We ran r²SCAN on Rh₃LaBP in Cmcm, #63 and found that its Bader partial charge averaged over La sites is 1.60 e, its Bader partial charge averaged over Rh sites is -0.46 e, its Bader partial charge averaged over B sites is 0.09 e and its Bader partial charge averaged over P sites is -0.32 e.
We ran r²SCAN on Rh₃CrMg₂ in Cmmm, #65 and found that its Bader partial charge averaged over Mg sites is 1.58 e, its Bader partial charge averaged over Cr sites is 0.93 e and its Bader partial charge averaged over Rh sites is -1.37 e.
When UCr₂Tl₂S₆ in C2/m, #12 is calculated with r²SCAN, the Bader partial charge averaged over Tl sites is 0.64 e, the Bader partial charge averaged over Cr sites is 1.39 e, the Bader partial charge averaged over U sites is 2.11 e and the Bader partial charge averaged over S sites is -1.03 e.
We ran r2SCAN+rVV10 on Zr₃Te₄ in C2/m, #12 and found that its Bader partial charge averaged over Zr sites is 1.46 e and its Bader partial charge averaged over Te sites is -1.09 e.
When ZnAg₂Sr₆ in Fmmm, #69 is calculated with r²SCAN, the Bader partial charge averaged over Sr sites is 0.92 e, the Bader partial charge averaged over Ag sites is -1.83 e and the Bader partial charge averaged over Zn sites is -1.86 e.
We ran r2SCAN+rVV10 on stannous hydroxychloride in C2/m, #12 and found that its Bader partial charge averaged over Sn sites is 1.42 e, its Bader partial charge averaged over O sites is -1.28 e, its Bader partial charge averaged over H sites is 0.60 e and its Bader partial charge averaged over Cl sites is -0.74 e.
When K3Cu3P2 in R-3m is calculated with r²SCAN, the Bader partial charge averaged over K sites is 0.76 e, the Bader partial charge averaged over Cu sites is 0.00 e and the Bader partial charge averaged over P sites is -1.14 e.
When Sr5Pt3 in P4/ncc is calculated with r²SCAN, the Bader partial charge averaged over Sr sites is 1.25 e and the Bader partial charge averaged over Pt sites is -2.08 e.